First-principles data

CsKPb2As2 (P3m1) by DFT-LDA → conduction-band effective mass 0.26 mₑ
Ba2ZnO3 (Immm), -1% uniaxial strain along [100] by GLLB-SC → conduction-band effective mass 0.50 mₑ